r²SCAN+rVV10 run on orthorhombic NaNb2S4 [Pmm2] finished: density = 3.98 g/cm³, energy above competing phases = 16 meV/atom, cohesive energy = 5.25 eV/atom, states at Fermi level = 0.38 per eV per atom